{"compound": "an extra Ti atom in amorphous Si3N4", "system": "charge 0, mean over cells", "method": "r²SCAN", "remark": "a learned potential made the glass; the guest binds to a flaw of the glass in some cells", "Bader charge on the titanium (Ti) atom before migration [e]": 1.66, "total magnetic moment in the initial state of migration [μB]": 0.5, "distance from Ti to its nearest atom at the start of migration [Å]": 1.96, "lattice strain energy of the amorphous network before the migration jump [eV]": 6.33}
{"compound": "isolated Mo adatom on Pt(111) covered with 0.25 ML of Cl", "method": "GGA-PBEsol", "remark": "the clean slab's structure differs between functionals; the added element's arrangement is assumed", "adatom–Cl bond length (shortest) at the lowest-barrier diffusion transition state [Å]": 2.23, "vertical distance above the clean surface's outermost atom at the saddle of the minimum-barrier hop [Å]": 0.02, "atoms-in-molecules (AIM) charge at the saddle point of the minimum-barrier hop [e]": 1.48, "magnitude of the Hirshfeld atomic spin population N↑ − N↓ of the adatom at the easiest hop's saddle point [μB]": 0.00}
{"compound": "rhombohedral perovskite LaAlO3", "system": "Re_Al defect", "method": "HSE", "distance between Re and its nearest neighbor O in the -2 charge state [Å]": 2.11, "Re dopant offset from the lattice site at q = -2 [Å]": 0.01}
{"compound": "clean (0001)-oriented surface of La2O3 in the hexagonal phase", "system": "reaction LaCl3* + CO(g) → LaCl3(CO)* at a top La atom (originally bonded to 6 O), surface unit cell of 1.20 nm²", "method": "RPBE//r²SCAN+rVV10", "remark": "not checked against measurements; a state may be metastable", "energy of reaction for ligand uptake [eV]": 0.27}
{"compound": "the reaction CCH2CHCCCHCHC* → CH2CHCCCHCHC* + C* on Ir(100)", "method": "rev-vdW-DF2", "remark": "this method missed its lab check", "forward activation barrier from the adsorbed reactant [eV]": 1.63}
{"compound": "a-Ga-Zn-O (cation ratio Ga:Zn = 5:1)", "system": "Ga atom (bonded to 4 O; 2.29 Å from the defect) at interstitial H (charge -1; as H on metal; nearest metals Ga at 1.6 Å, Ga at 2.3 Å, Ga at 2.6 Å, Ga at 3.0 Å and Ga at 3.2 Å)", "method": "r²SCAN", "remark": "such values missed their lab check; a learned potential made the glass; usually not the lowest form at this charge", "nuclear quadrupole coupling constant C_Q of ⁷¹Ga [MHz]": -12.9, "quadrupolar asymmetry": 0.56}
{"compound": "hydroxylated (-111) surface of monoclinic ZrO2 with 4.5 bridging OH groups per nm²", "system": "band of the Zr-O stretch of OH bonded to Zr (one mode per cell) at the reacting site after the step O-HfCl3* + H2O → O-HfCl2(OH)* + HCl (earlier: HfCl4 binds at O-H and loses Cl as HCl), 1.3 nm² supercell", "method": "GGA-PBEsol", "remark": "such values missed their lab check in r2SCAN+rVV10; the product may have lower forms; less sure, as it couples to atoms that were held", "harmonic vibrational frequency [cm^-1]": 518}
{"compound": "a-In-Zn-O (cation ratio In:Zn = 1:2)", "system": "Zn atom (bonded to 4 O; 2.98 Å from the defect) at an O vacancy (charge +2; the missing O was bonded to 1 In and 3 Zn; nearest metals Zn at 1.9 Å, Zn at 2.3 Å, In at 2.3 Å, Zn at 2.6 Å and Zn at 2.9 Å)", "method": "LAK on r²SCAN geometries", "remark": "such values missed their lab check; a learned potential made the glass", "⁶⁷Zn quadrupole coupling C_Q (eQV_zz/h) [MHz]": -18.3}
{"compound": "P63mc 4H-SiC with 0.781% substitution of C by Bi (3.8×10²⁰ cm⁻³)", "system": "periodic supercell, dopant charge state q = 0, h site next to 4 Si, undoped r2SCAN cell parameters, site point group 3m, SOC not included", "method": "TASK on r²SCAN geometries", "remark": "not checked against measurements; another form is close in energy, and other methods may prefer it; its carriers are neither clearly free nor bound", "computed mean energy of the second-lowest minority-spin in-gap impurity band relative to the VBM [eV]": 0.54, "computed bottom of the second-lowest minority-spin impurity band in the gap above the valence band edge [eV]": 0.37, "computed upper edge of the second-lowest minority-channel impurity band within the gap, above the valence-band edge [eV]": 0.66, "filling of the second-lowest minority-spin dopant-induced band in the gap [%]": 100, "Bi character of the second-lowest minority-spin in-gap impurity band [%]": 28, "contribution of the neighbors of Bi to the second-lowest minority-spin impurity band in the gap [%]": 12}
{"compound": "180° polarization domain wall on (10-10) in wurtzite-structure CuBr", "system": "zigzag domain wall with the IDB* atomic structure", "method": "RPA@r²SCAN on r²SCAN+rVV10 geometries", "remark": "not checked against measurements; the functionals may have ended in unlike forms of the wall; a lower form on the path isn't counted; in a short cell, with convergence untested", "E_DW [mJ/m²]": 90}
{"compound": "substitutional Be on the Ta site in amorphous Ta50N32O18", "system": "averaged over the different sites", "method": "RPBE on r²SCAN geometries", "remark": "not checked against measurements; a learned potential made the glass; some hops end in hardly any well; some hops don't start from their lowest state; sites were chosen for an easy hop of the host's atom", "ΔE‡ for the hop into a neighboring Ta vacancy [eV]": 0.50}
{"compound": "Ta4N5", "space_group": "I4/m", "system": "Au on Ta's site", "method": "optB86b-vdW on r²SCAN geometries", "remark": "not checked against measurements", "solution energy of Au relative to bulk Au and bulk Ta [eV]": 6.49}
{"compound": "ordered In0.25Al0.75P", "space_group": "No. 215", "system": "Er_Al defect, ordered alloy", "method": "DD-RSH-CAM", "distance between Er and its nearest neighbor P in the 0 charge state [Å]": 2.67, "Er dopant offset from the lattice site at q = 0 [Å]": 0.03}
{"compound": "Ga2O3 (amorphous)", "system": "Ga atom (bonded to 5 O; 3.36 Å from the defect) at interstitial H (charge -1; as a hydroxyl; nearest metals Ga at 2.5 Å, Ga at 2.5 Å, Ga at 2.8 Å, Ga at 2.9 Å and Ga at 3.1 Å)", "method": "LAK on r²SCAN geometries", "remark": "such values missed their lab check; a learned potential made the glass; metals trap two of the electrons", "nuclear quadrupole coupling constant C_Q of ⁷¹Ga [MHz]": 15.9}
{"compound": "a-Ga-Zn-O (cation ratio Ga:Zn = 1:1)", "system": "Ga atom (bonded to 4 O; 2.60 Å from the defect) at interstitial H (charge +1; as a hydroxyl; nearest metals Zn at 2.3 Å, Ga at 2.3 Å, Zn at 2.4 Å, Ga at 2.6 Å and Ga at 2.6 Å)", "method": "r²SCAN", "remark": "such values missed their lab check; a learned potential made the glass", "nuclear quadrupole coupling constant C_Q of ⁷¹Ga [MHz]": -14.9, "quadrupolar asymmetry": 0.83}
{"compound": "theta-Al2O3", "system": "Si_Al–Mg_Al complex, charge +1, spin 1/2, on the Al site with 4 O at a mean 1.77 Å and the Al site with 6 O at a mean 1.93 Å, about C1 symmetry, nucleus: Al with 6 O at 1.87 to 1.96 Å, 1.96 Å from the atom with the most spin", "method": "r²SCAN on HSE06 geometries", "remark": "HSE06, which gave the structure, may spread the hole too far; the isotropic part lacks core polarization", "isotropic ²⁷Al HFCC [MHz]": -13.3, "axial part b of the aluminum-27 hyperfine interaction (A∥ = A_iso + 2b) [MHz]": 0.64}
{"compound": "aluminum arsenide (AlAs)", "space_group": "No. 216", "system": "As-on-Al substitution in the As core of the 90° partial dislocation (Shockley type), Burgers vector 1/6⟨112⟩, line along ⟨110⟩, glide plane (111), core structure: glide set, with the double-period reconstruction, one defect per 16.1 Å of line", "method": "HSE06 on r²SCAN geometries", "remark": "the same calculation in r2SCAN missed its lab check in Si", "dislocation binding energy for a Fermi level 0.77 eV above the valence band maximum, positive if attractive [eV]": 0.66, "dislocation binding energy for a Fermi level 1.45 eV above the valence band maximum, positive if attractive [eV]": 1.72}
{"compound": "unsupported 6-cation-layer ZrO2 (001) slab cleaved from the monoclinic P21/c phase", "system": "2×1 cell, bare, 1 Ge_Zr per 54 Å² cell, dopants in the second cation layer", "method": "r²SCAN+rVV10", "remark": "not checked against measurements", "average change in bond vectors upon doping, cation layer 1 counted from the surface near the dopants [Å]": 0.24, "average change in bond vectors upon doping, cation layer 2 counted from the surface near the dopants [Å]": 0.26, "average change in bond vectors upon doping, cation layer 3 counted from the surface near the dopants [Å]": 0.09, "average change in bond vectors upon doping, cation layer 4 counted from the surface near the dopants [Å]": 0.03, "average change in bond vectors upon doping, cation layer 5 counted from the surface near the dopants [Å]": 0.02, "average change in bond vectors upon doping, cation layer 6 counted from the surface near the dopants [Å]": 0.01}
{"compound": "Al2SbAs", "space_group": "P-4m2", "system": "C on Al's site, an ordered alloy", "method": "DD-RSH-CAM", "remark": "spin-orbit coupling matters here, and is left out; this method missed its lab check", "(0/+1) defect level above the top of the valence band [eV]": 0.86, "(0/+1) defect level below the bottom of the conduction band [eV]": 0.56, "(-1/0) defect level above the top of the valence band [eV]": 1.19, "(-1/0) defect level below the bottom of the conduction band [eV]": 0.23}
{"compound": "HfZrO4", "space_group": "Pc", "system": "F on O's site next to Y on Zr's site, polar orthorhombic phase, Hf and Zr in alternate (001) planes, charge 0, on the O site with 2 Zr at 2.04 to 2.16 Å and 1 Hf at 2.13 Å", "method": "r²SCAN", "Bader charge of one Hf atom 3.0 Å from the defect center [e]": 2.66, "Bader charge of one Zr atom 3.0 Å from the defect center [e]": 2.67, "mean Bader charge on 2 O atoms at 3.0 Å from the defect centre [e]": -1.32, "mean Bader charge on 2 O atoms at 3.3 Å from the defect centre [e]": -1.35, "Bader charge of one O atom 3.4 Å from the defect center [e]": -1.33, "Bader charge of one O atom 3.5 Å from the defect center [e]": -1.34}
{"compound": "reaction Mo(CH2CHCH2)Cp(CO)2* → Mo(CH2CHCH2)Cp(CO)* + CO* on Mo(321) precovered with 1.8 CH2CHCH2 per nm²", "system": "1.67 nm² surface supercell", "method": "optB88-vdW//rev-vdW-DF2", "remark": "the same calculation in rev-vdW-DF2 missed its lab check on clean surfaces' barriers; the layer rearranges into a higher form than its reference, and a lower one may exist; the search may have missed a lower arrangement of the layer", "E_TS relative to the gas-phase reactant [eV]": -4.27, "coverage-induced shift of the transition-state energy from its clean-surface value, both relative to the gas phase [eV]": 0.45}
{"compound": "dried amorphous SiO2, with strained, exposed Si and 1.4 free OH per nm²", "system": "surface O atom (bonded to 2 Si, and to Zr of the adsorbate; 0.7 Å below the adsorbate-free surface's top heavy atom) beside intact adsorbed Zr(NMe2)4, coverage 0.69 per nm²", "method": "r²SCAN on r²SCAN+rVV10 geometries", "remark": "one small patch, and a learned potential made the glass; the surface is metastable, as it has a lower form", "ground-state partial charge on O from Bader analysis [e]": -1.51, "atoms-in-molecules (AIM) charge on O with the core vacancy present and its charge counted [e]": -0.91}
{"compound": "ordered In0.25Al0.75As", "space_group": "No. 215", "system": "vanadium dopant on an In site, chemically ordered alloy, elemental reservoirs (Δμ_i = 0 for all species)", "method": "HSE", "remark": "a hybrid suits this metal reservoir poorly; not checked against measurements", "formation energy with the Fermi level at midgap [eV]": 0.09, "ground-state defect charge for E_F − E_V = E_g/2 [e]": 0.00, "energy of formation for net charge 0 with the electron chemical potential at the VBM [eV]": 0.09, "energy of formation for net charge -1 with the electron chemical potential at the VBM [eV]": 1.59}
{"compound": "a-In-Ga-O (cation ratio In:Ga = 1:1)", "system": "Ga atom (bonded to 5 O; 3.43 Å from the defect) at an O vacancy holding one H (charge +1; as H on metal; the missing O was bonded to 2 In and 2 Ga; nearest metals Ga at 2.1 Å, In at 2.2 Å, Ga at 2.4 Å, In at 2.9 Å and In at 3.4 Å)", "method": "r²SCAN", "remark": "such values missed their lab check; a learned potential made the glass; the structure isn't a minimum in HSE06", "nuclear quadrupole coupling constant C_Q of ⁷¹Ga [MHz]": 7.2, "quadrupolar asymmetry": 0.33}